{"formula": "O₄VW", "sg": "Cmmm, No. 65", "xc": "r2SCAN+U", "density [g/cm³]": 7.58, "energy above competing phases [meV/atom]": -21}
{"formula": "K3Cu3NiF12", "sg": "R-3m", "xc": "r2SCAN", "density [g/cm³]": 4.03, "cohesive energy [eV/atom]": 3.87, "states at Fermi level [per eV per atom]": 0.126}
{"formula": "AsKZn", "sg": "P2₁3, No. 198", "xc": "r2SCAN+rVV10", "density [g/cm³]": 3.88, "energy above competing phases [meV/atom]": 95, "cohesive energy [eV/atom]": 2.39}
{"formula": "BiRh₂Tl", "sg": "P-6m2, No. 187", "xc": "r2SCAN", "density [g/cm³]": 12.49, "cohesive energy [eV/atom]": 3.88, "states at Fermi level [per eV per atom]": 0.42}
{"formula": "Os₂PdSe₂Ta₁₄", "sg": "I4/mmm, No. 139", "case": "spin-unpolarized", "xc": "r2SCAN+rVV10", "density [g/cm³]": 15.82, "cohesive energy [eV/atom]": 7.85, "states at Fermi level [per eV per atom]": 0.687}
{"formula": "CoF₆KNi", "sg": "Pmmm, No. 47", "xc": "r2SCAN+U", "density [g/cm³]": 3.72, "energy above competing phases [meV/atom]": 43}
{"formula": "Al₄CoFe₄W", "sg": "P4/m, No. 83", "xc": "r2SCAN", "density [g/cm³]": 8.11, "cohesive energy [eV/atom]": 4.78, "states at Fermi level [per eV per atom]": 0.282}
{"formula": "epsilon-ferric oxyhydroxide", "sg": "Pmn2₁, No. 31", "xc": "r2SCAN+rVV10", "density [g/cm³]": 4.51, "energy above competing phases [meV/atom]": 1, "cohesive energy [eV/atom]": 4.72, "experimental value": "FeO(OH) (phase not stated): density = 4.26 g/cm³"}
{"formula": "AgLaPb", "sg": "F-43m, No. 216", "xc": "PBE", "density [g/cm³]": 8.44, "energy above competing phases [meV/atom]": 41, "cohesive energy [eV/atom]": 3.70, "states at Fermi level [per eV per atom]": 0.11}
{"formula": "GeHf₂Se₂Si", "sg": "P4/nmm, No. 129", "xc": "r2SCAN", "density [g/cm³]": 9.22, "energy above competing phases [meV/atom]": 7, "cohesive energy [eV/atom]": 5.45, "states at Fermi level [per eV per atom]": 0.12}
{"formula": "SbAs3Se6", "sg": "P21", "xc": "LDA", "density [g/cm³]": 5.81, "states at Fermi level [per eV per atom]": 0.02}
{"formula": "BiTe₃Y", "sg": "R-3m, No. 166", "xc": "r2SCAN", "density [g/cm³]": 6.21, "energy above competing phases [meV/atom]": 37, "cohesive energy [eV/atom]": 3.59, "experimental value": "BiTe3Y (Bi2Te2S type, R-3m): density = 6.78 g/cm³ (directly measured density)"}
{"formula": "CuInS₄Si", "sg": "I-4, No. 82", "xc": "r2SCAN", "density [g/cm³]": 3.64, "energy above competing phases [meV/atom]": -7, "cohesive energy [eV/atom]": 3.95}
{"formula": "NiO₆PbSr₃", "sg": "R-3c, No. 167", "xc": "r2SCAN+U", "density [g/cm³]": 6.70, "energy above competing phases [meV/atom]": -7}
{"formula": "InRu₂Sc₆", "sg": "Immm, No. 71", "xc": "r2SCAN", "density [g/cm³]": 5.08, "energy above competing phases [meV/atom]": 34, "cohesive energy [eV/atom]": 4.80, "states at Fermi level [per eV per atom]": 0.77}
{"formula": "Mg5PbBi2", "sg": "R-3m", "xc": "r2SCAN", "density [g/cm³]": 5.64, "energy above competing phases [meV/atom]": 7, "cohesive energy [eV/atom]": 2.25, "states at Fermi level [per eV per atom]": 0.03}
{"formula": "vacancy-ordered double perovskite cesium hexaiodotellurate", "xc": "r2SCAN", "density [g/cm³]": 4.55, "energy above competing phases [meV/atom]": -73, "cohesive energy [eV/atom]": 2.19, "experimental value": "density = 4.83 g/cm³ (K2PtCl6 type, calculated from X-ray cell, X-ray powder diffraction)"}
{"formula": "BaSnTe₄Tl₄", "sg": "R-3m, No. 166", "xc": "r2SCAN+rVV10", "density [g/cm³]": 7.18, "energy above competing phases [meV/atom]": 44, "cohesive energy [eV/atom]": 3.16}
{"formula": "SrFeBO4", "sg": "P63", "xc": "r2SCAN+U", "density [g/cm³]": 4.17, "energy above competing phases [meV/atom]": 90}
{"formula": "F₆FeKPt", "sg": "F-43m, No. 216", "xc": "r2SCAN+U", "density [g/cm³]": 4.79, "energy above competing phases [meV/atom]": 200}
{"formula": "CoCrLi₂O₄", "sg": "P3m1, No. 156", "xc": "r2SCAN+U", "density [g/cm³]": 4.66}
{"formula": "GdHg2F8", "sg": "I-42m", "xc": "r2SCAN", "density [g/cm³]": 7.14, "cohesive energy [eV/atom]": 3.53, "states at Fermi level [per eV per atom]": 0.63}
{"formula": "GdLuN₂", "sg": "R-3m, No. 166", "xc": "PBE", "density [g/cm³]": 10.33, "energy above competing phases [meV/atom]": 15, "cohesive energy [eV/atom]": 6.25, "states at Fermi level [per eV per atom]": 0.03}
{"formula": "SrCO₃ (strontium carbonate)", "sg": "P2₁/m, No. 11", "xc": "r2SCAN", "density [g/cm³]": 3.68, "cohesive energy [eV/atom]": 6.03, "experimental value": "SrCO3 (orthorhombic, Pnma): density = 3.785 g/cm³"}